Computed values

[r2SCAN+rVV10] (ClO2)PF6 (C2/c, no. 15): magnetic moment = 0.00 μB per atom
[r2SCAN meta-GGA] CaSi(BO3)2 (R-3, no. 148): formation energy = -2.90 eV/atom
[HSE06 hybrid DFT] CsYMnSe3 (Cmcm, no. 63): calculated E_g = 3.00 eV
[r2SCAN, without spin-orbit coupling, over all directions] monoclinic In2Ge2O7: CBM effective mass = 0.28 m_e
[HSE06, on the structure from r2SCAN+U] Na6Fe3(PO4)4 (I-43d, no. 220): high-frequency relative permittivity = 2.43
[linear response in r2SCAN] Fe4RuSi5 (Pmma), spin-orbit: if heavy: r2SCAN e-ph coupling parameter λ (incl. SOC correction, if any) = 0.08
[HSE06 hybrid DFT] MoGe2 (P6222, no. 180): calculated E_g = 0.35 eV; vs experiment: MoGe2 (phase not stated): band gap 0 eV (metallic, no gap)
[r2SCANh] IrTaO4 (P21212, no. 18): magnetic moment = 0.00 μB per atom
[r2SCAN+rVV10] Mg3IrPt2Bi3 (P3m1, no. 156): average volume per atom = 22.0 A^3/atom
[r2SCAN meta-GGA] CeSn7O16 (Fmmm, no. 69), temperature: 300: largest principal value of the r2SCAN BTE lattice thermal conductivity tensor at 300 K = 22.56 W/m·K, directionally averaged lattice thermal conductivity κ_l at 300 K for a monoisotopic composition (Peierls–Boltzmann equation, r2SCAN) = 16.39 W/m·K, four-phonon contribution to the total scattering rate of heat-carrying phonons at 300 K (BTE, r2SCAN) = 4.8 %, phonon MFP at 50% of cumulative κ_L at 300 K from the Boltzmann transport equation with r2SCAN = 42.9 nm, phononic thermal conductivity κ_ph parallel to the crystallographic a axis at 300 K from the BTE at the r2SCAN level = 13.32 W/m·K, lattice contribution to the thermal conductivity along b at 300 K (Boltzmann transport, r2SCAN meta-GGA) = 12.16 W/m·K
[a thermal average over PBEsol's bands (fitted to HSE06's, with spin-orbit coupling)] ordered In0.25Al0.75Sb (P-43m, no. 215): hole conductivity effective mass (HSE06 bands) = 0.401 m_e
[a thermal average over PBEsol's bands (fitted to HSE06's)] BaMgZnP2 (P3m1, no. 156), carriers: electrons: electron conductivity effective mass (HSE06) = 0.413 m_e